Crystal; Symmetry; Functional; Result
BaMo₃B₄O₁₂; No. 5; r2SCAN+U; 46 component of the elastic stiffness tensor in Voigt notation -9.4 GPa
Y3Sn4; Cmcm; r2SCAN; "44 component of the elastic stiffness tensor in Voigt notation 37.5 GPa; 55 component of the elastic stiffness tensor in Voigt notation 53.5 GPa; 66 component of the elastic stiffness tensor in Voigt notation 42.9 GPa"
Bi₁₂Rh₄Ca; No. 204; r2SCAN+rVV10; "11 component of the elastic stiffness tensor in Voigt notation 153 GPa; 12 component of the elastic stiffness tensor in Voigt notation 45.5 GPa; 44 component of the elastic stiffness tensor in Voigt notation 26.6 GPa"
ZnAgHf; No. 129; r2SCAN; "11 component of the elastic stiffness tensor in Voigt notation 160 GPa; 12 component of the elastic stiffness tensor in Voigt notation 71.5 GPa; 13 component of the elastic stiffness tensor in Voigt notation 103 GPa; 33 component of the elastic stiffness tensor in Voigt notation 136 GPa; 44 component of the elastic stiffness tensor in Voigt notation 76.5 GPa; 66 component of the elastic stiffness tensor in Voigt notation 52.1 GPa"
GaZnTi₂; No. 123; r2SCAN; "11 component of the elastic stiffness tensor in Voigt notation 227 GPa; 12 component of the elastic stiffness tensor in Voigt notation 46.2 GPa; 13 component of the elastic stiffness tensor in Voigt notation 85.7 GPa; 33 component of the elastic stiffness tensor in Voigt notation 169 GPa; 44 component of the elastic stiffness tensor in Voigt notation 104 GPa; 66 component of the elastic stiffness tensor in Voigt notation 38.3 GPa"
VCuAgO₄; No. 62; r2SCAN; "11 component of the elastic stiffness tensor in Voigt notation 152 GPa; 12 component of the elastic stiffness tensor in Voigt notation 69.1 GPa; 13 component of the elastic stiffness tensor in Voigt notation 71.8 GPa; 22 component of the elastic stiffness tensor in Voigt notation 152 GPa; 23 component of the elastic stiffness tensor in Voigt notation 71.6 GPa; 33 component of the elastic stiffness tensor in Voigt notation 141 GPa"
CuBe2GaTe4; I-42m; r2SCAN+rVV10; "11 component of the elastic stiffness tensor in Voigt notation 90.9 GPa; 12 component of the elastic stiffness tensor in Voigt notation 43.5 GPa; 13 component of the elastic stiffness tensor in Voigt notation 44.1 GPa; 33 component of the elastic stiffness tensor in Voigt notation 91.5 GPa; 44 component of the elastic stiffness tensor in Voigt notation 44.3 GPa; 66 component of the elastic stiffness tensor in Voigt notation 43.7 GPa"
W₄V₃Ti; No. 47; r2SCAN; "11 component of the elastic stiffness tensor in Voigt notation 334 GPa; 12 component of the elastic stiffness tensor in Voigt notation 192 GPa; 13 component of the elastic stiffness tensor in Voigt notation 197 GPa; 22 component of the elastic stiffness tensor in Voigt notation 309 GPa; 23 component of the elastic stiffness tensor in Voigt notation 219 GPa; 33 component of the elastic stiffness tensor in Voigt notation 311 GPa"
MnZn₄Se₅; No. 8; r2SCAN; "44 component of the elastic stiffness tensor in Voigt notation 31.9 GPa; 55 component of the elastic stiffness tensor in Voigt notation 26.7 GPa; 66 component of the elastic stiffness tensor in Voigt notation 19.7 GPa; 15 component of the elastic stiffness tensor in Voigt notation 3.3 GPa; 25 component of the elastic stiffness tensor in Voigt notation 7.5 GPa; 35 component of the elastic stiffness tensor in Voigt notation -10.7 GPa"
AlTaTiC; No. 186; r2SCAN; "11 component of the elastic stiffness tensor in Voigt notation 363 GPa; 12 component of the elastic stiffness tensor in Voigt notation 86.6 GPa; 13 component of the elastic stiffness tensor in Voigt notation 100 GPa; 33 component of the elastic stiffness tensor in Voigt notation 306 GPa; 44 component of the elastic stiffness tensor in Voigt notation 143 GPa"
Sc3Mn4Ge4; Immm; r2SCAN; "11 component of the elastic stiffness tensor in Voigt notation 163 GPa; 12 component of the elastic stiffness tensor in Voigt notation 65.3 GPa; 13 component of the elastic stiffness tensor in Voigt notation 60.6 GPa; 22 component of the elastic stiffness tensor in Voigt notation 147 GPa; 23 component of the elastic stiffness tensor in Voigt notation 40.9 GPa; 33 component of the elastic stiffness tensor in Voigt notation 184 GPa"
ZnNi₄Y₂Si₃; No. 115; r2SCAN; "11 component of the elastic stiffness tensor in Voigt notation 238 GPa; 12 component of the elastic stiffness tensor in Voigt notation 56.8 GPa; 13 component of the elastic stiffness tensor in Voigt notation 124 GPa; 33 component of the elastic stiffness tensor in Voigt notation 198 GPa; 44 component of the elastic stiffness tensor in Voigt notation 74.9 GPa; 66 component of the elastic stiffness tensor in Voigt notation 43.3 GPa"
Ba5Sn4; C2/m; r2SCAN; "11 component of the elastic stiffness tensor in Voigt notation 38.2 GPa; 12 component of the elastic stiffness tensor in Voigt notation 21.7 GPa; 13 component of the elastic stiffness tensor in Voigt notation 15.6 GPa; 22 component of the elastic stiffness tensor in Voigt notation 56.6 GPa; 23 component of the elastic stiffness tensor in Voigt notation 17.4 GPa; 33 component of the elastic stiffness tensor in Voigt notation 47.3 GPa"
Ca₅Si₂N₆; No. 15; r2SCAN; 46 component of the elastic stiffness tensor in Voigt notation -11.0 GPa
BiMgCrO5; P21/c; r2SCAN+U; "44 component of the elastic stiffness tensor in Voigt notation 15.9 GPa; 55 component of the elastic stiffness tensor in Voigt notation 57.6 GPa; 66 component of the elastic stiffness tensor in Voigt notation 21.2 GPa; 15 component of the elastic stiffness tensor in Voigt notation -4.7 GPa; 25 component of the elastic stiffness tensor in Voigt notation -9.2 GPa; 35 component of the elastic stiffness tensor in Voigt notation -14.1 GPa"
BiGa₃In; No. 12; r2SCAN; 46 component of the elastic stiffness tensor in Voigt notation 13.4 GPa
Ga₂Cu₃Pt₃; No. 47; r2SCAN; "44 component of the elastic stiffness tensor in Voigt notation 77.2 GPa; 55 component of the elastic stiffness tensor in Voigt notation 73.9 GPa; 66 component of the elastic stiffness tensor in Voigt notation 104 GPa"
Mn₂Ti₃NbP₆O₂₄; No. 146; r2SCAN+U; "11 component of the elastic stiffness tensor in Voigt notation 225 GPa; 12 component of the elastic stiffness tensor in Voigt notation 107 GPa; 13 component of the elastic stiffness tensor in Voigt notation 89.9 GPa; 33 component of the elastic stiffness tensor in Voigt notation 176 GPa; 44 component of the elastic stiffness tensor in Voigt notation 44.6 GPa; 14 component of the elastic stiffness tensor in Voigt notation -3.3 GPa"
InHfRu₂; No. 225; r2SCAN; "11 component of the elastic stiffness tensor in Voigt notation 294 GPa; 12 component of the elastic stiffness tensor in Voigt notation 152 GPa; 44 component of the elastic stiffness tensor in Voigt notation 98.8 GPa"
ZrNiSi; Pnma; r2SCAN; "44 component of the elastic stiffness tensor in Voigt notation 123 GPa; 55 component of the elastic stiffness tensor in Voigt notation 111 GPa; 66 component of the elastic stiffness tensor in Voigt notation 127 GPa"
V₂Mn₅Pb₃O₁₆; No. 164; r2SCAN+U; "11 component of the elastic stiffness tensor in Voigt notation 210 GPa; 12 component of the elastic stiffness tensor in Voigt notation 94.5 GPa; 13 component of the elastic stiffness tensor in Voigt notation 81.2 GPa; 33 component of the elastic stiffness tensor in Voigt notation 196 GPa; 44 component of the elastic stiffness tensor in Voigt notation 31.8 GPa; 14 component of the elastic stiffness tensor in Voigt notation 0.8 GPa"
Y₃Te₂S₂; No. 12; r2SCAN+rVV10; "44 component of the elastic stiffness tensor in Voigt notation 18.2 GPa; 55 component of the elastic stiffness tensor in Voigt notation 43.4 GPa; 66 component of the elastic stiffness tensor in Voigt notation 33.4 GPa; 15 component of the elastic stiffness tensor in Voigt notation -11.9 GPa; 25 component of the elastic stiffness tensor in Voigt notation -9.8 GPa; 35 component of the elastic stiffness tensor in Voigt notation 25.0 GPa"
RuMnY; No. 74; r2SCAN; "11 component of the elastic stiffness tensor in Voigt notation 171 GPa; 12 component of the elastic stiffness tensor in Voigt notation 91.6 GPa; 13 component of the elastic stiffness tensor in Voigt notation 93.2 GPa; 22 component of the elastic stiffness tensor in Voigt notation 130 GPa; 23 component of the elastic stiffness tensor in Voigt notation 98.8 GPa; 33 component of the elastic stiffness tensor in Voigt notation 146 GPa"
C₁₀H₁₀CuN₆O₆; No. 2; r2SCAN+rVV10; "11 component of the elastic stiffness tensor in Voigt notation 14.7 GPa; 12 component of the elastic stiffness tensor in Voigt notation 11.8 GPa; 13 component of the elastic stiffness tensor in Voigt notation 13.7 GPa; 22 component of the elastic stiffness tensor in Voigt notation 28.7 GPa; 23 component of the elastic stiffness tensor in Voigt notation 33.9 GPa; 33 component of the elastic stiffness tensor in Voigt notation 75.8 GPa"